DFT results

We ran rev-vdW-DF2 on the surface reaction CpHf(N(CH3)2)2(ads) → Hf(N(CH3)2)2(ads) + Cp(ads) on Hf/N-terminated HfN(100) (remark: the barrier may be too low, as DFT didn't follow the whole path; a much lower path may exist; DFT didn't follow the whole path) and found that its Hf-C separation at the saddle point for the dissociating bond is 3.22 Å, its ν_imag of the transition state (magnitude, slab frozen) is 41 cm^-1, its q_ads(TS), net Bader charge is -0.90 e and its ZPE difference between transition state and initial state is -0.13 eV.